* Hf1 Pb1 Pd1 in F$\bar{4}$3m, no. 216: GGA-PBEsol (remark: doubtful) average ε$_{∞}$ 21.88, polarization-averaged long-wavelength refractive index 4.677
* Br1 Cs1 I1 Rb1 in P4/mmm, no. 123, -3% uniaxial deformation along [100], cell otherwise fixed: AM05 average ε$_{∞}$ 2.740, polarization-averaged long-wavelength refractive index 1.655
* Ge1 Hg1 Li2 S2 Se2 in Fmm2, no. 42: GGA-PBEsol (remark: doubtful) average ε$_{∞}$ 6.789, polarization-averaged long-wavelength refractive index 2.606
* Ba2 O6 Sr1 U1 in R$\bar{3}$, no. 148: r²SCAN average ε$_{∞}$ 3.899, polarization-averaged long-wavelength refractive index 1.974, double refraction (n$_{e}$ − n$_{o}$) -0.026
* Ag1 K5 O2 Po1 in P4/mmm, no. 123: AK13 average ε$_{∞}$ 2.877, polarization-averaged long-wavelength refractive index 1.696
* Hg2 K1 P1 Se4 in I222, no. 23: GGA-PBEsol (remark: doubtful) average ε$_{∞}$ 16.22, polarization-averaged long-wavelength refractive index 4.027
* BaCdAsF in P4/nmm, +1.5% uniaxial strain along [001]: GGA-PBEsol (remark: doubtful) average ε$_{∞}$ 8.601, polarization-averaged long-wavelength refractive index 2.933
* BeCd2SSe2 in Imm2: GGA-PBEsol (remark: doubtful) average ε$_{∞}$ 7.013, polarization-averaged long-wavelength refractive index 2.648
* Al2 N4 Sn1 Zn1 in Pm, no. 6: GGA-PBEsol (remark: doubtful) average ε$_{∞}$ 6.243, polarization-averaged long-wavelength refractive index 2.499
* ordered ZnSe$_{0.125}$Te$_{0.875}$ in Pmm2, no. 25: GGA-PBEsol (remark: doubtful) average ε$_{∞}$ 8.959, polarization-averaged long-wavelength refractive index 2.993
* Ga1 S3 Sb1 in R3m, no. 160: N12 (remark: doubtful) average ε$_{∞}$ 11.34, polarization-averaged long-wavelength refractive index 3.368
* Cd3 Mg3 Se4 Te2 in P3m1, no. 156: EV93 (remark: doubtful) average ε$_{∞}$ 5.523, polarization-averaged long-wavelength refractive index 2.350
* ordered Hg$_{0.25}$Zn$_{0.75}$S in P3m1, no. 156, (0001) in-plane biaxial strain of +2%: GGA-PBEsol (remark: doubtful) average ε$_{∞}$ 7.053, polarization-averaged long-wavelength refractive index 2.656
* S1 Se2 Te1 Zn4 in Pmm2, no. 25, pressurized to 4 GPa: GGA-PBEsol (remark: doubtful: the k-mesh, or the interpolation on it, may be too coarse) average ε$_{∞}$ 7.567
* C1 Sn1 in P6$_{3}$mc, no. 186: GGA-PBEsol (remark: doubtful) average ε$_{∞}$ 10.12, polarization-averaged long-wavelength refractive index 3.180
* ordered InSe$_{0.5}$S$_{0.5}$ in P2/m, no. 10: HLE16 average ε$_{∞}$ 9.074, polarization-averaged long-wavelength refractive index 3.012